Rb2KAt3 (P-3m1), neutral K vacancy, 24-atom cell by r2SCAN → average outward breathing displacement of the defect's nearest neighbours 0.078 Å, largest atomic shift in the host crystal 0.087 Å
Cu$_{2}$In$_{2}$SiGeSe$_{8}$ (C2) by LDA (remark: doubtful) → hole effective mass m$_{h}$* harmonically averaged over directions 0.527 m_e
MoOCl$_{4}$ (molybdenum oxytetrachloride) (I4), niobium incorporated on the molybdenum sublattice (Nb$_{Mo}$), 1 in 4 by HSE06+D3(BJ) → calculated largest eigenvalue gap in the neighborhood of the Fermi level 1.903 eV, calculated occupied-unoccupied gap 0.360 eV, cell spin magnetic moment 1 μ_B, highest spin magnetic moment among all atomic sites 0.219 μ_B
Fe$_{2}$Co$_{3}$, (0001) slab, about 8 Å thick ({111} on the underlying cubic axes), with Ni for the outermost Co by PBEsol → calculated energy gap 0.00 eV